4H-SiC (P6$_3$mc), vacancy-assisted diffusion of substitutional B on Si sites, path: the lowest for long-range travel within one plane, charge 0 / DFT-r2SCAN (remark: a rival form or path lies close; the supercell may bias an open shell's anisotropy; not checked against measurements) / ∂E$_m$/∂ε$_{biax}$ in the (001) plane, tensile strain positive: -270 meV/% / minimum strain derivative of the migration barrier over orientations, uniaxial stress along [100] (tensile strain positive): -250 meV/% / upper limit over orientations of the slope of hopping barrier versus tensile strain, uniaxial loading along [100]: -33 meV/%